Simulation summary

an intermediate of the gas-phase ligand exchange Mo((CH3)3CN)2(N(CH3)2)2 + AlH3 → MoH((CH3)3CN)2(N(CH3)2) + AlH2(N(CH3)2) (singlet, with both the old and the new bonds) was studied in ωB97X-D3(BJ), where its S_rel (298 K, 1 bar, separated reactants as zero) equals -175.4 J/(mol K), its bond length d_Mo–Al of the additional bond between the two reacting species equals 2.89 angstrom, its Mayer bond order of the extra molybdenum–aluminum bond connecting the two reactant fragments equals 0.22 and its Hirshfeld fragment charge (first reactant) equals 0.17 e.